WN in No. 221, bound C–vacancy pair, with the vacancy on the W site,, nearest neighbors of C: 5 W by DFT-r2SCAN → C LVM energy (lowest of 3 modes, fixed host) 69 meV, energy quantum of the second-highest of the three localised carbon vibrations with the host held fixed 92 meV, highest of the three localised-mode energies of carbon (frozen host) 92 meV
MoN in No. 62, C diffusing interstitially, equilibrium site C in place of an ejected N, saddle of highest energy on the (100) in-plane path, C with 2 nearest N by DFT-r2SCAN → vibrational quantum of C for the lower of two modes orthogonal to the reaction coordinate (rigid host) 78 meV, ħω of C (stiffer of two modes perpendicular to the path, fixed host) 105 meV
CoTi in No. 221, C_{i}, lowest-energy site, C coordinated by 2 Co and 4 Ti by DFT-r2SCAN (remark: run without spin, though r2SCAN and PBEsol would make the crystal ferromagnetic) → C LVM energy (lowest of 3 modes, fixed host) 77 meV, energy quantum of the second-highest of the three localised carbon vibrations with the host held fixed 77 meV, highest of the three localised-mode energies of carbon (frozen host) 86 meV